Relaxed structures from a DFT study of TiCl4 adsorbed on Al-terminated Al3Ti(110) precovered with 5.7 C2H5 per nm²

They can include metastable forms and reference structures, such as a clean host or a free molecule. Learned potentials proposed many of the starting structures, and made any amorphous part.

A slab (Al66C16Cl4H40Ti19), relaxed in rev-vdW-DF2 with the first 48 atoms held:
145
Lattice="10.842 0 0 -2.7105 12.9145 0 0 0 30" pbc="T T F"
Al 1.355 2.152 6
Al 4.066 2.152 6
Al 6.776 2.152 6
Al 9.487 2.152 6
Al -1.355 6.457 6
Al 1.355 6.457 6
Al 4.066 6.457 6
Al 6.776 6.457 6
Al -1.355 10.762 6
Al 1.355 10.762 6
Al 4.066 10.762 6
Al 6.776 10.762 6
Al 0 0 7.355
Ti 2.711 0 7.355
Al 5.421 0 7.355
Ti 8.132 0 7.355
Ti 0 4.305 7.355
Al 2.71 4.305 7.355
Ti 5.421 4.305 7.355
Al 8.132 4.305 7.355
Al 0 8.61 7.355
Ti 2.711 8.61 7.355
Al 5.421 8.61 7.355
Ti 8.131 8.61 7.355
Al 1.355 2.152 8.71
Al 4.066 2.152 8.71
Al 6.776 2.152 8.71
Al 9.487 2.152 8.71
Al -1.355 6.457 8.71
Al 1.355 6.457 8.71
Al 4.066 6.457 8.71
Al 6.776 6.457 8.71
Al -1.355 10.762 8.71
Al 1.355 10.762 8.71
Al 4.066 10.762 8.71
Al 6.776 10.762 8.71
Ti 0 0 10.066
Al 2.711 0 10.066
Ti 5.421 0 10.066
Al 8.132 0 10.066
Al 0 4.305 10.066
Ti 2.71 4.305 10.066
Al 5.421 4.305 10.066
Ti 8.132 4.305 10.066
Ti 0 8.61 10.066
Al 2.711 8.61 10.066
Ti 5.421 8.61 10.066
Al 8.131 8.61 10.066
Al 6.787 2.157 11.285
Al 1.37 6.45 11.335
Al 6.784 6.454 11.313
Al -1.368 10.758 11.291
Al 1.368 2.146 11.433
Al 4.05 10.777 11.443
Al 4.095 2.125 11.481
Al 9.483 2.176 11.457
Al -1.344 6.46 11.46
Al 4.082 6.463 11.497
Al 1.324 10.731 11.45
Al 6.78 10.783 11.47
Ti 8.108 0.026 12.726
Ti 0.034 4.31 12.741
Ti 5.468 4.301 12.733
Ti 2.69 8.602 12.738
Ti 8.128 8.606 12.729
Ti -0.022 12.879 12.727
Al 10.811 0.079 12.942
Al 8.172 4.331 12.913
Al -0.016 8.558 12.919
Al 2.759 4.23 13.047
Al 5.406 8.688 13.023
Al 2.675 12.818 12.953
Al 6.764 2.119 13.848
Al 1.38 6.441 13.938
Al 6.772 6.477 13.905
Al -1.388 10.76 13.858
Al 1.363 2.097 14.216
Al 4.12 2.115 14.314
Al 9.431 2.179 14.289
Al -1.34 6.403 14.303
Al 4.076 6.461 14.335
Al 1.283 10.708 14.263
Al 4.04 10.729 14.267
Al 6.803 10.831 14.282
H 8.134 3.501 16.024
H 0.011 9.422 16.072
H 5.474 1.117 16.237
C 1.265 1.882 16.235
C 8.951 2.775 16.179
C 0.786 10.204 16.175
C 7.347 11.159 16.223
C 3.902 11.352 16.205
H 8.124 11.944 16.171
H 4.61 12.195 16.245
C 4.706 1.913 16.261
H 6.027 3.667 16.344
C 9.409 6.5 16.32
C 4.205 6.753 16.335
H 2.905 11.81 16.308
H 4.72 7.726 16.426
H 1.987 1.094 16.494
H 0.278 1.484 16.511
H 9.803 3.378 16.528
H 7.296 7.072 16.483
H 8.702 9.456 16.509
H -0.981 7.474 16.579
H 1.663 9.684 16.589
H 2.557 3.571 16.717
H 0.843 3.97 16.75
H -0.755 5.733 16.73
H 2.185 7.525 16.704
H 6.496 11.629 16.738
H -0.574 11.828 16.733
H 3.873 1.491 16.844
H 7.612 5.355 16.826
H 4.892 6.002 16.756
C 8.019 6.372 16.941
H 7.632 1.209 16.955
C 1.568 3.175 16.987
C 5.263 3.158 16.955
C 7.856 9.953 17.012
H 2.371 5.804 17.075
C 2.886 6.776 17.11
H 7.077 9.187 17.135
C 0.312 11.303 17.124
C 8.542 1.757 17.242
H 4.477 3.9 17.152
H 5.149 9.919 17.301
H 1.088 12.066 17.292
H 9.325 1.006 17.43
H 3.425 9.562 17.382
C 4.155 10.382 17.358
H 5.728 2.911 17.924
H 8.012 6.596 18.023
H 8.198 10.237 18.023
H 1.554 3.037 18.083
H 0.039 10.895 18.112
H 8.332 2.254 18.205
H 3.038 7.022 18.176
H 4.092 10.899 18.332
Cl 0.176 8.117 19.265
Cl -0.751 4.679 19.622
Ti -0.757 6.646 20.593
Cl 8.021 7.256 20.995
Cl 0.368 6.54 22.463

A slab (Al66C16Cl4H40Ti19), relaxed in rev-vdW-DF2 with the first 48 atoms held:
145
Lattice="10.842 0 0 -2.7105 12.9145 0 0 0 30" pbc="T T F"
Al 1.355 2.152 6
Al 4.066 2.152 6
Al 6.776 2.152 6
Al 9.487 2.152 6
Al -1.355 6.457 6
Al 1.355 6.457 6
Al 4.066 6.457 6
Al 6.776 6.457 6
Al -1.355 10.762 6
Al 1.355 10.762 6
Al 4.066 10.762 6
Al 6.776 10.762 6
Al 0 0 7.355
Ti 2.711 0 7.355
Al 5.421 0 7.355
Ti 8.132 0 7.355
Ti 0 4.305 7.355
Al 2.71 4.305 7.355
Ti 5.421 4.305 7.355
Al 8.132 4.305 7.355
Al 0 8.61 7.355
Ti 2.711 8.61 7.355
Al 5.421 8.61 7.355
Ti 8.131 8.61 7.355
Al 1.355 2.152 8.71
Al 4.066 2.152 8.71
Al 6.776 2.152 8.71
Al 9.487 2.152 8.71
Al -1.355 6.457 8.71
Al 1.355 6.457 8.71
Al 4.066 6.457 8.71
Al 6.776 6.457 8.71
Al -1.355 10.762 8.71
Al 1.355 10.762 8.71
Al 4.066 10.762 8.71
Al 6.776 10.762 8.71
Ti 0 0 10.066
Al 2.711 0 10.066
Ti 5.421 0 10.066
Al 8.132 0 10.066
Al 0 4.305 10.066
Ti 2.71 4.305 10.066
Al 5.421 4.305 10.066
Ti 8.132 4.305 10.066
Ti 0 8.61 10.066
Al 2.711 8.61 10.066
Ti 5.421 8.61 10.066
Al 8.131 8.61 10.066
Al 6.786 2.155 11.283
Al 1.37 6.451 11.331
Al 6.784 6.454 11.322
Al -1.369 10.758 11.289
Al 1.369 2.15 11.431
Al 4.05 10.774 11.443
Al 4.097 2.124 11.478
Al 9.483 2.176 11.458
Al -1.343 6.46 11.465
Al 4.081 6.461 11.499
Al 1.323 10.73 11.451
Al 6.78 10.779 11.466
Ti 8.108 0.023 12.723
Ti 0.034 4.311 12.74
Ti 5.469 4.301 12.736
Ti 2.69 8.601 12.739
Ti 8.128 8.601 12.732
Ti -0.021 12.88 12.725
Al 10.81 0.079 12.942
Al 8.175 4.334 12.921
Al -0.017 8.555 12.925
Al 2.678 12.816 12.949
Al 2.758 4.224 13.037
Al 5.407 8.683 13.02
Al 6.77 2.12 13.846
Al 1.382 6.437 13.931
Al 6.777 6.475 13.919
Al -1.388 10.764 13.854
Al 1.365 2.072 14.215
Al 4.123 2.11 14.307
Al 9.438 2.175 14.283
Al -1.342 6.401 14.337
Al 4.076 6.459 14.345
Al 1.283 10.713 14.264
Al 4.037 10.721 14.271
Al 6.794 10.843 14.261
H 8.115 3.444 16.044
H -0.019 9.458 16.07
H 5.575 1.128 16.16
C 4.764 1.877 16.234
C 1.333 2.029 16.246
C 8.953 2.739 16.18
C 0.766 10.23 16.176
C 7.361 11.08 16.204
C 3.914 11.342 16.21
H 8.166 11.839 16.201
H 4.637 12.172 16.246
C 4.2 6.74 16.347
H 8.638 9.304 16.349
H 2.925 11.818 16.314
H 5.958 3.718 16.385
H 2.585 3.816 16.354
C -1.332 6.471 16.365
H 4.78 7.677 16.439
H 9.79 3.354 16.545
H 0.865 4.141 16.542
H 2.073 1.284 16.572
H 0.359 1.67 16.607
H -0.901 7.457 16.615
H 1.633 9.7 16.599
H -0.602 5.726 16.723
H 7.385 6.941 16.675
H 2.22 7.626 16.68
H -0.543 11.911 16.71
H 3.97 1.375 16.809
C 1.657 3.417 16.793
H 4.831 5.945 16.774
H 6.529 11.546 16.753
H 7.664 1.131 16.912
C 7.824 9.802 16.901
C 5.262 3.111 16.991
H 7.801 5.243 16.971
H 7.009 9.066 16.975
H 2.32 5.913 17.113
C 8.168 6.275 17.075
C 2.882 6.859 17.116
C 0.303 11.336 17.123
C 8.575 1.674 17.206
H 9.366 0.922 17.346
H 4.434 3.771 17.28
H 5.14 9.899 17.319
H 1.105 12.058 17.336
H 3.41 9.57 17.403
C 4.154 10.378 17.371
H 5.792 2.83 17.917
H 1.781 3.428 17.889
H 8.188 9.993 17.925
H -0.029 10.927 18.093
H 8.38 2.123 18.195
H 8.239 6.486 18.156
H 3.045 7.133 18.173
H 4.099 10.906 18.34
Cl 8.154 12.413 19.542
Cl 3.055 1.384 19.706
Cl -0.106 3.024 20.079
Ti 1.021 1.193 20.504
Cl 1.108 0.864 22.662

A slab (Al66C16Cl4H40Ti19), relaxed in rev-vdW-DF2 with the first 48 atoms held:
145
Lattice="10.842 0 0 -2.7105 12.9145 0 0 0 30" pbc="T T F"
Al 1.355 2.152 6
Al 4.066 2.152 6
Al 6.776 2.152 6
Al 9.487 2.152 6
Al -1.355 6.457 6
Al 1.355 6.457 6
Al 4.066 6.457 6
Al 6.776 6.457 6
Al -1.355 10.762 6
Al 1.355 10.762 6
Al 4.066 10.762 6
Al 6.776 10.762 6
Al 0 0 7.355
Ti 2.711 0 7.355
Al 5.421 0 7.355
Ti 8.132 0 7.355
Ti 0 4.305 7.355
Al 2.71 4.305 7.355
Ti 5.421 4.305 7.355
Al 8.132 4.305 7.355
Al 0 8.61 7.355
Ti 2.711 8.61 7.355
Al 5.421 8.61 7.355
Ti 8.131 8.61 7.355
Al 1.355 2.152 8.71
Al 4.066 2.152 8.71
Al 6.776 2.152 8.71
Al 9.487 2.152 8.71
Al -1.355 6.457 8.71
Al 1.355 6.457 8.71
Al 4.066 6.457 8.71
Al 6.776 6.457 8.71
Al -1.355 10.762 8.71
Al 1.355 10.762 8.71
Al 4.066 10.762 8.71
Al 6.776 10.762 8.71
Ti 0 0 10.066
Al 2.711 0 10.066
Ti 5.421 0 10.066
Al 8.132 0 10.066
Al 0 4.305 10.066
Ti 2.71 4.305 10.066
Al 5.421 4.305 10.066
Ti 8.132 4.305 10.066
Ti 0 8.61 10.066
Al 2.711 8.61 10.066
Ti 5.421 8.61 10.066
Al 8.131 8.61 10.066
Al 6.788 2.16 11.285
Al 1.371 6.45 11.332
Al 6.784 6.457 11.32
Al -1.368 10.757 11.292
Al 1.368 2.145 11.434
Al 4.051 10.776 11.444
Al 4.096 2.125 11.485
Al 9.484 2.177 11.45
Al -1.343 6.462 11.463
Al 4.082 6.463 11.497
Al 1.324 10.73 11.45
Al 6.78 10.782 11.469
Ti 8.109 0.028 12.726
Ti 0.036 4.314 12.741
Ti 5.469 4.304 12.735
Ti 2.691 8.602 12.736
Ti 8.129 8.607 12.734
Ti -0.022 12.878 12.726
Al 10.811 0.079 12.934
Al 8.173 4.341 12.908
Al -0.017 8.559 12.919
Al 5.407 8.687 13.021
Al 2.677 12.818 12.958
Al 2.76 4.231 13.051
Al 6.761 2.124 13.847
Al 1.382 6.446 13.932
Al 6.779 6.48 13.916
Al -1.39 10.767 13.86
Al 1.363 2.103 14.216
Al 4.118 2.117 14.32
Al 9.44 2.191 14.257
Al -1.344 6.409 14.333
Al 4.08 6.461 14.335
Al 1.281 10.716 14.259
Al 4.041 10.728 14.271
Al 6.799 10.842 14.279
H 8.115 3.527 15.956
H 0.013 9.375 16.024
C 8.905 2.775 16.13
C 1.203 1.815 16.222
C 0.791 10.149 16.156
C 7.339 11.135 16.224
C 3.89 11.324 16.216
H 8.129 11.909 16.2
H 5.401 1.077 16.265
C 4.646 1.884 16.276
C 4.202 6.729 16.337
H 2.894 11.786 16.314
H 4.601 12.163 16.273
H 6.022 3.592 16.428
C -1.325 6.464 16.361
H 4.689 7.714 16.446
H 1.912 1.006 16.461
H 0.207 1.408 16.453
H 9.754 3.342 16.54
H 8.678 9.416 16.483
H 1.669 9.61 16.542
H -0.866 7.436 16.616
H -0.614 5.695 16.708
H 4.91 5.989 16.744
H 7.417 7.015 16.697
H 2.162 7.438 16.723
H 6.492 11.604 16.748
H 7.533 1.191 16.764
H 3.79 1.472 16.831
H 0.792 3.881 16.825
H -0.569 11.743 16.793
H 2.499 3.451 16.854
H 7.76 5.293 16.949
C 5.203 3.116 16.993
H 2.393 5.712 17.045
C 7.822 9.899 16.983
C 8.419 1.732 17.131
C 1.492 3.061 17.053
H 4.434 3.889 17.133
C 8.172 6.305 17.076
C 2.882 6.697 17.111
H 7.036 9.134 17.057
C 0.324 11.207 17.153
H 9.188 0.974 17.35
H 5.136 9.907 17.332
H 1.096 11.967 17.349
H 3.417 9.511 17.363
C 4.13 10.347 17.365
H 5.597 2.862 17.992
H 8.138 10.147 18.011
H 8.136 2.199 18.089
H 1.422 2.862 18.137
H 0.059 10.756 18.125
H 8.259 6.484 18.162
H 3.024 6.916 18.183
H 4.032 10.854 18.341
Cl 0.679 0.017 19.369
Cl 9.91 3.048 20.346
Cl 5.375 12.862 20.347
Ti 10.03 0.89 20.717
Cl 10.63 0.538 22.787

A slab (Al66C16Cl4H40Ti19), relaxed in rev-vdW-DF2 with the first 48 atoms held:
145
Lattice="10.842 0 0 -2.7105 12.9145 0 0 0 30" pbc="T T F"
Al 1.355 2.152 6
Al 4.066 2.152 6
Al 6.776 2.152 6
Al 9.487 2.152 6
Al -1.355 6.457 6
Al 1.355 6.457 6
Al 4.066 6.457 6
Al 6.776 6.457 6
Al -1.355 10.762 6
Al 1.355 10.762 6
Al 4.066 10.762 6
Al 6.776 10.762 6
Al 0 0 7.355
Ti 2.711 0 7.355
Al 5.421 0 7.355
Ti 8.132 0 7.355
Ti 0 4.305 7.355
Al 2.71 4.305 7.355
Ti 5.421 4.305 7.355
Al 8.132 4.305 7.355
Al 0 8.61 7.355
Ti 2.711 8.61 7.355
Al 5.421 8.61 7.355
Ti 8.131 8.61 7.355
Al 1.355 2.152 8.71
Al 4.066 2.152 8.71
Al 6.776 2.152 8.71
Al 9.487 2.152 8.71
Al -1.355 6.457 8.71
Al 1.355 6.457 8.71
Al 4.066 6.457 8.71
Al 6.776 6.457 8.71
Al -1.355 10.762 8.71
Al 1.355 10.762 8.71
Al 4.066 10.762 8.71
Al 6.776 10.762 8.71
Ti 0 0 10.066
Al 2.711 0 10.066
Ti 5.421 0 10.066
Al 8.132 0 10.066
Al 0 4.305 10.066
Ti 2.71 4.305 10.066
Al 5.421 4.305 10.066
Ti 8.132 4.305 10.066
Ti 0 8.61 10.066
Al 2.711 8.61 10.066
Ti 5.421 8.61 10.066
Al 8.131 8.61 10.066
Al 6.787 2.157 11.284
Al 1.37 6.45 11.334
Al 6.784 6.454 11.314
Al -1.368 10.758 11.291
Al 1.368 2.146 11.433
Al 1.324 10.731 11.45
Al 4.05 10.776 11.443
Al 4.095 2.125 11.481
Al 9.483 2.176 11.457
Al -1.344 6.46 11.46
Al 4.082 6.463 11.497
Al 6.78 10.782 11.47
Ti 8.108 0.026 12.726
Ti 0.034 4.31 12.741
Ti 5.468 4.301 12.733
Ti 2.69 8.601 12.738
Ti 8.127 8.606 12.73
Ti -0.022 12.879 12.726
Al 10.81 0.079 12.942
Al 8.172 4.331 12.914
Al -0.017 8.558 12.919
Al 2.759 4.23 13.046
Al 5.406 8.688 13.023
Al 2.675 12.818 12.953
Al 6.765 2.119 13.847
Al 1.38 6.441 13.937
Al 6.771 6.477 13.905
Al -1.388 10.76 13.858
Al 1.363 2.097 14.214
Al 4.121 2.116 14.313
Al 9.431 2.178 14.289
Al -1.341 6.402 14.303
Al 4.076 6.461 14.336
Al 1.283 10.707 14.262
Al 4.039 10.729 14.268
Al 6.802 10.831 14.282
H 8.14 3.496 16.03
H 0.007 9.421 16.068
H 5.485 1.118 16.228
C 1.276 1.881 16.233
C 8.959 2.771 16.181
C 0.781 10.203 16.173
C 7.343 11.153 16.224
C 3.898 11.35 16.206
H 8.121 11.938 16.177
H 4.607 12.193 16.249
C 4.715 1.912 16.257
H 6.026 3.675 16.335
C 9.415 6.498 16.321
C 4.199 6.748 16.337
H 2.902 11.808 16.31
H 4.717 7.72 16.431
H 1.999 1.092 16.488
H 0.29 1.485 16.515
H 9.811 3.374 16.529
H 7.3 7.058 16.492
H 8.698 9.45 16.507
H -0.976 7.473 16.578
H 1.657 9.683 16.589
H 2.566 3.579 16.692
H -0.744 5.732 16.727
H 2.18 7.527 16.703
H 6.491 11.622 16.74
H -0.579 11.829 16.729
H 3.886 1.487 16.843
H 0.85 3.965 16.758
H 7.627 5.346 16.842
H 4.882 5.994 16.758
C 8.029 6.365 16.95
H 7.642 1.203 16.959
C 1.585 3.175 16.981
C 5.272 3.156 16.953
C 7.849 9.944 17.009
H 2.359 5.805 17.069
C 2.878 6.775 17.108
H 7.07 9.176 17.125
C 0.306 11.303 17.121
C 8.554 1.751 17.243
H 4.484 3.891 17.163
H 5.144 9.914 17.3
H 1.082 12.065 17.291
H 9.337 0.999 17.427
H 3.42 9.558 17.381
C 4.151 10.378 17.358
H 5.751 2.907 17.915
H 8.028 6.595 18.03
H 8.187 10.222 18.023
H 1.595 3.036 18.077
H 0.031 10.895 18.108
H 8.347 2.245 18.209
H 3.027 7.018 18.175
H 4.089 10.893 18.333
Cl 0.142 8.127 19.272
Cl -0.709 4.668 19.613
Ti -0.747 6.627 20.599
Cl 8.021 7.187 21.025
Cl 0.4 6.532 22.456

A slab (Al66C16Cl4H40Ti19), relaxed in rev-vdW-DF2 with the first 48 atoms held:
145
Lattice="10.842 0 0 -2.7105 12.9145 0 0 0 30" pbc="T T F"
Al 1.355 2.152 6
Al 4.066 2.152 6
Al 6.776 2.152 6
Al 9.487 2.152 6
Al -1.355 6.457 6
Al 1.355 6.457 6
Al 4.066 6.457 6
Al 6.776 6.457 6
Al -1.355 10.762 6
Al 1.355 10.762 6
Al 4.066 10.762 6
Al 6.776 10.762 6
Al 0 0 7.355
Ti 2.711 0 7.355
Al 5.421 0 7.355
Ti 8.132 0 7.355
Ti 0 4.305 7.355
Al 2.71 4.305 7.355
Ti 5.421 4.305 7.355
Al 8.132 4.305 7.355
Al 0 8.61 7.355
Ti 2.711 8.61 7.355
Al 5.421 8.61 7.355
Ti 8.131 8.61 7.355
Al 1.355 2.152 8.71
Al 4.066 2.152 8.71
Al 6.776 2.152 8.71
Al 9.487 2.152 8.71
Al -1.355 6.457 8.71
Al 1.355 6.457 8.71
Al 4.066 6.457 8.71
Al 6.776 6.457 8.71
Al -1.355 10.762 8.71
Al 1.355 10.762 8.71
Al 4.066 10.762 8.71
Al 6.776 10.762 8.71
Ti 0 0 10.066
Al 2.711 0 10.066
Ti 5.421 0 10.066
Al 8.132 0 10.066
Al 0 4.305 10.066
Ti 2.71 4.305 10.066
Al 5.421 4.305 10.066
Ti 8.132 4.305 10.066
Ti 0 8.61 10.066
Al 2.711 8.61 10.066
Ti 5.421 8.61 10.066
Al 8.131 8.61 10.066
Al 6.786 2.155 11.283
Al 1.37 6.452 11.331
Al 6.783 6.455 11.321
Al -1.369 10.759 11.289
Al 1.369 2.151 11.431
Al 4.05 10.774 11.443
Al 4.096 2.124 11.478
Al 9.482 2.177 11.458
Al -1.343 6.461 11.465
Al 4.08 6.462 11.499
Al 1.323 10.731 11.451
Al 6.779 10.78 11.466
Ti 8.107 0.024 12.723
Ti 0.034 4.312 12.739
Ti 5.468 4.301 12.735
Ti 2.689 8.602 12.739
Ti 8.127 8.602 12.732
Ti -0.022 12.881 12.725
Al 10.809 0.08 12.942
Al 8.174 4.336 12.92
Al -0.017 8.556 12.926
Al 2.677 12.817 12.948
Al 2.757 4.226 13.036
Al 5.406 8.684 13.021
Al 6.769 2.121 13.846
Al 1.381 6.438 13.931
Al 6.776 6.476 13.918
Al -1.389 10.764 13.854
Al 1.363 2.074 14.215
Al 4.121 2.111 14.305
Al 9.436 2.178 14.282
Al -1.343 6.403 14.336
Al 4.075 6.462 14.345
Al 1.282 10.715 14.266
Al 4.036 10.723 14.271
Al 6.794 10.843 14.262
H 8.11 3.457 16.035
H -0.017 9.47 16.081
H 5.571 1.141 16.166
C 4.76 1.891 16.234
C 1.33 2.046 16.245
C 8.947 2.751 16.175
C 0.767 10.243 16.182
C 7.361 11.098 16.204
C 3.916 11.353 16.207
H 8.162 11.861 16.193
H 4.638 12.184 16.235
H 2.578 3.837 16.335
C 4.201 6.751 16.347
H 2.927 11.828 16.312
H 5.95 3.735 16.373
C -1.336 6.481 16.364
H 4.783 7.687 16.435
H 8.647 9.329 16.366
H 9.785 3.367 16.54
H 0.858 4.159 16.526
H 2.07 1.304 16.578
H 0.356 1.689 16.609
H -0.903 7.467 16.611
H 1.635 9.718 16.607
H -0.609 5.735 16.727
H 7.384 6.964 16.669
H 2.225 7.644 16.681
H 6.527 11.565 16.749
H -0.545 11.926 16.705
H 3.966 1.392 16.812
C 1.652 3.438 16.781
H 4.831 5.955 16.776
H 7.655 1.147 16.913
C 7.832 9.83 16.914
C 5.256 3.13 16.983
H 7.789 5.263 16.966
H 7.022 9.09 16.999
H 2.319 5.932 17.116
C 8.162 6.292 17.071
C 2.884 6.875 17.117
C 0.302 11.355 17.121
C 8.565 1.691 17.206
H 4.427 3.79 17.269
H 5.142 9.904 17.309
H 1.104 12.08 17.328
H 9.357 0.94 17.352
H 3.41 9.594 17.417
C 4.161 10.394 17.37
H 5.788 2.856 17.91
H 1.78 3.459 17.876
H 8.198 10.034 17.934
H -0.027 10.953 18.095
H 8.369 2.145 18.193
H 8.231 6.503 18.153
H 3.049 7.15 18.174
H 4.125 10.928 18.337
Cl 8.135 12.453 19.56
Cl 3.042 1.415 19.706
Cl -0.114 3.072 20.055
Ti 1.007 1.243 20.503
Cl 1.089 0.943 22.666
